Calculated properties

[PET-OMAD-S (machine-learned potential)] SnPbSi2Ge4 (space group Cm): bulk modulus B0 = 57 GPa
[SevenNet-l3i5 (machine-learned potential)] Ni9Al2Ge (space group P-3m1): bulk modulus B0 = 197 GPa
[GGA-PBEsol] InGa2Al3As5P (space group Cm): bulk modulus B0 = 70 GPa
[SevenNet-l3i5 (machine-learned potential)] scandium aluminate (space group R3c): bulk modulus B0 = 185 GPa; vs measured: ScAlO3 (GdFeO3-type perovskite, Pnma): bulk modulus 218 GPa (isothermal, from high-pressure compression)
[PET-MAD-S 1.6 (machine-learned potential)] Ti6GaAl5 (space group C2/m): bulk modulus B0 = 114 GPa
[MACE-MPA-0 (machine-learned potential)] Hf3Mo2WN6 (space group P3): bulk modulus B0 = 240 GPa
[PET-OMAD-S+D3(BJ) (machine-learned potential)] Sn2GeSe6 (space group R-3): bulk modulus B0 = 50 GPa
[EAM (force field)] Co2PdNi2 (space group I4mm): bulk modulus B0 = 168 GPa
[r²SCAN] Na4BaSrCd2Sb4 (space group Pm): bulk modulus B0 = 31 GPa
[GGA-PBEsol] MgCdZn2O4 (space group R3m): bulk modulus B0 = 124 GPa
[MACE-MPA-0 (machine-learned potential)] rock-salt yttrium bismuthide: bulk modulus B0 = 52 GPa
[PET-OMat-S (machine-learned potential)] CoCuSi2 (space group Pmc21) (remark: doubtful: it relaxed to a cell whose proportions differ from the given one's by over 8%): bulk modulus B0 = 144 GPa
[MACE-MPA-0 (machine-learned potential)] Cd2ZnCuGe2O8 (space group Pm): bulk modulus B0 = 73 GPa
[MACE-MPA-0 (machine-learned potential)] SnSiO4 (space group C2): bulk modulus B0 = 35 GPa
[PET-OMat-S (machine-learned potential)] CuNiRh4S8 (space group F-43m): bulk modulus B0 = 112 GPa
[MACE-MPA-0 (machine-learned potential)] CoAg2Cu (space group P4mm): bulk modulus B0 = 109 GPa
[SevenNet-l3i5 (machine-learned potential)] ScInAlGaO6 (space group Cm): bulk modulus B0 = 139 GPa
[GGA-PBE] ScAlN2 (space group C2): bulk modulus B0 = 215 GPa
[LDA] Ge5C3 (space group P-43m): bulk modulus B0 = 145 GPa
[PET-OMat-S (machine-learned potential)] Li3Mo2AlO6 (space group C2/m): bulk modulus B0 = 93 GPa
[MACE-MPA-0 (machine-learned potential)] Sc3AlO6 (space group R3): bulk modulus B0 = 178 GPa
[PET-OMAD-S+D3(BJ) (machine-learned potential)] GaAl3B2N6 (space group Cm): bulk modulus B0 = 239 GPa
[PET-MAD-S 1.6+D3(BJ) (machine-learned potential)] Zn3Si2GeN6 (space group P31m): bulk modulus B0 = 181 GPa
[MACE-MPA-0 (machine-learned potential)] ScInN2 (space group P4/mmm): bulk modulus B0 = 181 GPa